DFT results

## rhombohedral perovskite lanthanum aluminium oxide, defect pair of N incorporated on the O sublattice and Si incorporated on the Al sublattice
DFT-HSE06 results
metastable (4+/3+) defect level above the top of the valence band: 1.46 eV
metastable (4+/3+) defect level below the bottom of the conduction band: 4.00 eV
metastable (3+/2+) defect level above the top of the valence band: 1.17 eV
metastable (3+/2+) defect level below the bottom of the conduction band: 4.29 eV
metastable (2+/+) defect level above the top of the valence band: 1.16 eV
metastable (2+/+) defect level below the bottom of the conduction band: 4.30 eV

## monoclinic ZrO2 (P21/c), Cl on O's site next to Sr on Zr's site
DFT-HSE06 results
remark: Cl_O–Sr_Zr(+2) is lower with its parts further apart
metastable (3+/2+) defect level above the top of the valence band: 1.13 eV
metastable (3+/2+) defect level below the bottom of the conduction band: 4.15 eV

## alpha-quartz GeO2 (P3121), Y on Ge's site next to Y on Ge's site
DFT-HSE06 results
metastable acceptor ionization energy (0/-): 3.40 eV
metastable (0/-) defect level below the bottom of the conduction band: 2.16 eV

## theta-aluminum(III) oxide (C2/m, No. 12), oxygen divacancy
DFT-r2SCAN results
remark: v_O–v_O(+3) is lower with its parts further apart
metastable (3+/2+) defect level above the top of the valence band: 1.22 eV